Simulation summary

* α-cristobalite SiO<sub>2</sub>(101) with a single-silanol density of 4.9 nm⁻², reaction O-H* + Ge(OEt)4 → O-Ge(OEt)3* + EtOH (first ligand exchange), 1.63 nm² cell: HSE06-D3(BJ)//r²SCAN+rVV10 (remark: not checked against measurements) adsorption energy prior to reaction (negative values indicate binding) -1.41 eV, reaction energy with reactants and products at infinite separation -0.99 eV, E<sub>rxn</sub> at the preferred site among those considered (non-interacting reactants to non-interacting products) -1.10 eV